Simulation summary

According to RPBE//rev-vdW-DF2, the reaction SiH3Br* → SiH2Br* + H* on Si-terminated tetragonal WSi2(112) (remark: the reactant is unbound in this method, so this means little) has an activation energy from the adsorbed reactant of 0.52 eV.